r²SCAN run on low quartz (silica), Bi on the Si site, q = +1 (remark: such values missed their lab check; the frozen core may make Si's shifts 10 to 20% too large) finished: average initial-state Si 2p core-level shift (CLS, binding-energy scale) from pristine bulk for 3 atoms in the shell 3.3 Å from the defect center, lower in value of the shell's 2 environments = 1.00 eV, initial-state chemical shift of the silicon 2p binding energy, referenced to the perfect lattice, for the atom with the higher value of 2 distinct kinds lying 3.3 Å from the centre of the defect = 1.06 eV
r²SCAN run on β-silicon nitride, complex of Al on the Si site and a missing N atom, charge state +2, at the N site with 3 Si neighbors at 1.73 Å (remark: such values missed their lab check; the frozen core may make Si's shifts 10 to 20% too large) finished: initial-state Si 2p core-level binding-energy shift relative to the perfect crystal, averaged over 2 atoms 3.2 Å from the defect center = 1.83 eV, initial-state Si 2p core-level binding-energy shift relative to the perfect crystal, averaged over 2 atoms 3.5 Å from the defect center = 0.64 eV